First-principles data

* α-cristobalite SiO2(101) with 4.9 single silanols per nm², reaction O-TaCl3(OH)* + H2O → O-TaCl2(OH)2* + HCl (co-reactant's ligand exchange; following O-H* + TaCl5 → O-TaCl4* + HCl and then O-TaCl4* + H2O → O-TaCl3(OH)* + HCl; the grafted Ta is bonded to one O and one OH of the surface), 1.63 nm² cell: RPBE//r²SCAN+rVV10 (remark: r2SCAN+rVV10 missed its lab check on barriers; no saddle was found) E_act (adsorbed reactants → TS) 0.50 eV, maximum rise in energy from any state to a later one on the full reaction and desorption profile 0.64 eV